First-principles data

Crystal; Space group; Theory; Mean distance from the W site to its 12 nearest neighbours [Å]
WNi3GeSi3; Pm; DFT-PBEsol; 2.711